First-principles data

* SiS in Cmc21: r²SCAN+rVV10 c-axis hole mass mh,c 0.19 m0, effective hole mass parallel to b 0.94 m0, effective mass of holes in the a direction 3.6 m0
* monoclinic RbAlThTe₄ in P2₁/m, No. 11: r²SCAN+rVV10 calculated bandgap energy 1.31 eV
* orthorhombic Na₂AgMnF₈ in Cmmm, No. 65: r²SCAN+U mean atomic volume 13.5 A^3/atom
* tetragonal Hf₂Sb in I4/mmm, No. 139: r²SCAN largest spin magnetic moment in an atom-centered sphere 0.16 Bohr magnetons
* monoclinic Ba₂AuSn₂ in C2/m, No. 12: r²SCAN density of states at the Fermi level with spin-orbit coupling 0.62 per eV per atom
* orthorhombic HfTi₂Si in Cmcm, No. 63: r²SCAN CIELAB lightness L* 76, redness (a*) 4, b* 3, C* value in CIELAB color space 5
* orthorhombic Mg₅NbIr₆ in Immm, No. 71: r²SCAN Im ε_inter at ħω = 3 eV 16, Im ε_inter at ħω = 5 eV 8.6
* Ca3Cu3(PO4)4 in P21/c: r²SCAN elastic constant C11 131 GPa, elastic constant C12 32.1 GPa, elastic constant C13 56.8 GPa, elastic constant C22 116 GPa, elastic constant C23 50.7 GPa, elastic constant C33 178 GPa
* La3Mn2Ge7 in Cmmm: r²SCAN principal EFG component Vzz at the Mn site -1.98 ×10²¹ V/m², quadrupole asymmetry parameter for manganese 0.50, Mn quadrupolar coupling magnitude 15.8 MHz, highest pure quadrupole resonance frequency of manganese 4.53 MHz
* monoclinic NbB₃ in C2/c, No. 15: r²SCAN average interband contribution to Im(ε) in the 800–2500 nm range 48
* LiWBr6 in C2/m: r²SCAN+U+rVV10 hole effective mass at 6° from the a* axis 2.2 m0, effective hole mass parallel to b 3.3 m0, hole effective mass at 6° from the c axis 7.5 m0
* trigonal Rb₃SrZn₂F₉ in P3̄m1, No. 164: r²SCAN VB1–VB2 splitting 0.00 eV